Calculated properties

| crystal | case | method | result |
|---|---|---|---|
| first transition state in the aqueous cleavage of the Si-O bond of Si(OH)2F-OH by HF with H3PO4 | 3 further explicit waters, etchant at 1 mol/L, its parts already together, associative path; at this point: Si-F forms and H transfer | ωB97M-V/SMD//B3LYP-D4 | Si-O Wiberg bond order (bond to the leaving group) 0.74; intrinsic atomic orbital charge on the central Si 1.98 e; intrinsic atomic orbital charge on the leaving O -0.89 e; Si-F Wiberg bond order (forming bond) 0.17 |
| first transition state in the aqueous cleavage of the Si-O bond of Si(OH)3-OH by H2PO4⁻ | 3 further explicit waters, etchant at 1 mol/L, associative path; at this point: Si-O forms | ωB97M-V/SMD//B3LYP-D4 | Si-O Wiberg bond order (bond to the leaving group) 0.72; intrinsic atomic orbital charge on the central Si 1.89 e; intrinsic atomic orbital charge on the leaving O -0.93 e; Si-O Wiberg bond order (forming bond) 0.27 |
| second transition state in the aqueous cleavage of the Si-O bond of Si(OH)3-OPO(OH)2 (a cluster model of phosphosilicate glass) by two HF | 3 further explicit waters, etchant at 1 mol/L, its parts already together, associative path; at this point: Si-O breaks | ωB97M-V/SMD//B3LYP-D4 | Si-O Wiberg bond order (bond to the leaving group) 0.17; intrinsic atomic orbital charge on the central Si 1.98 e; intrinsic atomic orbital charge on the leaving O -1.00 e |
| fifth transition state in the aqueous cleavage of the Si-O bond of Si(OH)3-OSi(CH3)3 (a cluster model of a silylated oxide or low-k film) by H3PO4 | 3 further explicit waters, etchant at 1 mol/L, associative path; at this point: Si-O breaks | ωB97M-V/SMD//B3LYP-D4 | Si-O Wiberg bond order (bond to the leaving group) 0.23; intrinsic atomic orbital charge on the central Si 1.91 e; intrinsic atomic orbital charge on the leaving O -0.85 e |
| intermediate in the aqueous cleavage of the Si-O bond of Si(CF3)(OH)2-OSiH3 (a cluster model of a low-k film or a silane's monolayer) by OH⁻ | 3 further explicit waters, etchant at 1 mol/L, associative path; at this point: adduct | ωB97M-V/SMD//B3LYP-D4 | Si-O Wiberg bond order (bond to the leaving group) 0.53; intrinsic atomic orbital charge on the central Si 1.73 e; intrinsic atomic orbital charge on the leaving O -1.02 e |
| TS1 for Si–O bond cleavage in SiF3-OSi(OH)3 (SiO2 cluster model) by aqueous HF2⁻ | 4 further explicit waters, etchant at 1 mol/L, associative path; at this point: Si-F forms and H transfer | ωB97M-V/SMD//B3LYP-D4 | Si-O Wiberg bond order (bond to the leaving group) 0.77; intrinsic atomic orbital charge on the central Si 2.09 e; intrinsic atomic orbital charge on the leaving O -1.02 e; Si-F Wiberg bond order (forming bond) 0.19 |
| second transition state in the aqueous cleavage of the Si-O bond of SiF3-OZr(OH)3 (a cluster model of a silicate of Zr) by HF | 3 further explicit waters, etchant at 1 mol/L, associative path; at this point: 2 H transfers | ωB97M-V/SMD//B3LYP-D4 | Si-O Wiberg bond order (bond to the leaving group) 0.73; intrinsic atomic orbital charge on the central Si 2.03 e; intrinsic atomic orbital charge on the leaving O -0.96 e |
| first transition state in the aqueous cleavage of the Si-O bond of Si(OH)-O at a corner of the cage Si4O6, whose other corners bear H (a cluster model of SiO2) by H3PO4 | 3 further explicit waters, etchant at 1 mol/L, associative path; at this point: Si-O forms | ωB97M-V/SMD//B3LYP-D4 | Si-O Wiberg bond order (bond to the leaving group) 0.66; intrinsic atomic orbital charge on the central Si 1.89 e; intrinsic atomic orbital charge on the leaving O -1.01 e; Si-O Wiberg bond order (forming bond) 0.19 |
| third transition state in the aqueous cleavage of the Si-O bond of Si(OH)3-OH by acid hydrolysis with H3O⁺ | 6 further explicit waters, etchant at 1 mol/L, associative path; at this point: Si-O breaks | ωB97M-V/SMD//B3LYP-D4 | Si-O Wiberg bond order (bond to the leaving group) 0.19; intrinsic atomic orbital charge on the central Si 1.92 e; intrinsic atomic orbital charge on the leaving O -0.74 e |
| the second intermediate in the aqueous cleavage of the Si-O bond of Si(NH2)3-OSiH3 (a cluster model of silicon oxynitride) by two HF | 3 further explicit waters, etchant at 1 mol/L, its parts already together, associative path; at this point: adduct | ωB97M-V/SMD//B3LYP-D4 | Si-O Wiberg bond order (bond to the leaving group) 0.68; intrinsic atomic orbital charge on the central Si 1.84 e; intrinsic atomic orbital charge on the leaving O -1.02 e; Si-F Wiberg bond order (new bond) 0.56 |
| third intermediate in the aqueous cleavage of the Si-O bond of SiF2-O in the ring SiF2O(SiH2O) (a cluster model of strained SiO2) by H3PO4 | 3 further explicit waters, etchant at 1 mol/L, associative path; at this point: adduct | ωB97M-V/SMD//B3LYP-D4 | Si-O Wiberg bond order (bond to the leaving group) 0.48; intrinsic atomic orbital charge on the central Si 1.91 e; intrinsic atomic orbital charge on the leaving O -0.98 e |
| the intermediate in the aqueous cleavage of the Si-O bond of Si(OSiH3)(OH)2-OSiH3 (a cluster model of SiO2) by F⁻ | no further explicit waters, etchant at 1 mol/L, associative path; at this point: adduct | ωB97M-V/SMD//B3LYP-D4 | Si-O Wiberg bond order (bond to the leaving group) 0.63; intrinsic atomic orbital charge on the central Si 1.90 e; intrinsic atomic orbital charge on the leaving O -1.02 e; Si-F Wiberg bond order (new bond) 0.46 |
| second transition state for Si–O bond cleavage in Si(OH)2F-OSi(OH)3 (SiO2 cluster model) by H3PO4 in aqueous solution | 6 further explicit waters, etchant at 1 mol/L, associative path; at this point: H transfer | ωB97M-V/SMD//B3LYP-D4 | Si-O Wiberg bond order (bond to the leaving group) 0.42; intrinsic atomic orbital charge on the central Si 1.93 e; intrinsic atomic orbital charge on the leaving O -0.90 e |
| first intermediate in the aqueous cleavage of the Si-O bond of Si(OH)3-OC2H5 (a cluster model of deposited SiO2) by water (helped by H3PO4) | 3 further explicit waters, etchant at 1 mol/L, associative path; at this point: adduct | ωB97M-V/SMD//B3LYP-D4 | Si-O Wiberg bond order (bond to the leaving group) 0.43; intrinsic atomic orbital charge on the central Si 1.88 e; intrinsic atomic orbital charge on the leaving O -0.57 e |
| second transition state in the aqueous cleavage of the Si-O bond of Si(CH2Cl)(CH3)2-OSiH3 (a cluster model of a silylated oxide or low-k film) by HF | 3 further explicit waters, etchant at 1 mol/L, associative path; at this point: Si-O breaks and 2 H transfers | ωB97M-V/SMD//B3LYP-D4 | Si-O Wiberg bond order (bond to the leaving group) 0.47; intrinsic atomic orbital charge on the central Si 1.54 e; intrinsic atomic orbital charge on the leaving O -1.00 e |
| first transition state in the aqueous cleavage of the Si-O bond of Si(OSiH3)3-OH (a cluster model of SiO2) by HO2⁻ (keeping its O-O bond) | 3 further explicit waters, etchant at 1 mol/L, associative path; at this point: Si-O forms | ωB97M-V/SMD//B3LYP-D4 | Si-O Wiberg bond order (forming bond) 0.18 |